First-principles data

When BaCa7Mn15BeP16 (10-11) [P3m1, no. 156] is calculated with DFT (r2SCAN), the surface energy is 0.68 J/m2.
When the (021) face of CuGaAlO2(PO4) [Cc, no. 9] is calculated with DFT (r2SCAN), the surface energy is 0.72 J/m2.
When the (21-30) surface of Zn26SnTe27 [P3m1] is calculated with r²SCAN+rVV10 (remark: perhaps lowered by a distortion), the surface energy is 0.49 J/m2.
We ran DFT (r2SCAN) on YZrB4 (10-13) [P6/mmm, no. 191] and found that its surface energy is 2.61 J/m2.
When CdBe4Te5 (120) [I-4, no. 82] is calculated with r²SCAN+rVV10, the surface energy is 0.51 J/m2.
When Ti4CuAu3 (010) [Pmm2, no. 25] is calculated with DFT (r2SCAN), the surface energy is 1.63 J/m2.
We ran DFT (r2SCAN) on In18MoN20 (130) [Pmn2_1, no. 31] and found that its surface energy is 1.36 J/m2.
When the (213) surface of wulfenite (PbMoO4) [I41/a] is calculated with r²SCAN+rVV10, the surface energy is 0.49 J/m2.
We ran r²SCAN+rVV10 on ThTe4 (110) [P4/nbm, no. 125] and found that its surface energy is 0.30 J/m2.
We ran DFT (r2SCAN) on ZnB6N6 (0001) [P31m, no. 157] and found that its surface energy is 0.01 J/m2.
When the (102) surface of AgCu3I4 [I-42m] is calculated with DFT (r2SCAN), the surface energy is 0.11 J/m2.
We ran DFT (r2SCAN) on the (101) surface of TiMnAl [Imma] and found that its surface energy is 1.77 J/m2.